r2SCAN run on CoAsO4 (Pnc2), neutral Co-on-As antisite, 48-atom cell finished: total spin moment per cell = 2 Bohr magnetons, max. atomic spin moment m_s = 0.320 Bohr magnetons
r2SCAN run on Cs2PoCl2Br4 (I4/mmm), bismuth incorporated on the polonium sublattice, 1 in 4 finished: total spin moment per cell = 1 Bohr magnetons, max. atomic spin moment m_s = 0.133 Bohr magnetons
r2SCAN run on La3LuO6 (Pm), nitrogen incorporated on the oxygen sublattice (site 1 of 6), 1 in 18 finished: total spin moment per cell = 1 Bohr magnetons, max. atomic spin moment m_s = 0.716 Bohr magnetons
PBEsol run on InGa2AlP4 (P3m1), neutral gallium monovacancy (site 1 of 2), 32-atom cell (remark: doubtful: the moment doesn't fit the electron count, so bands are partly filled on this k-mesh) finished: total spin moment per cell = 0.818 Bohr magnetons, max. atomic spin moment m_s = 0.211 Bohr magnetons